At the r2SCAN+rVV10 level, monoclinic Tl2HgPdCl6 in C2/m shows a Tl-site Vzz of -2.33 ×10²¹ V/m² and an EFG asymmetry parameter η at the Tl site of 0.54.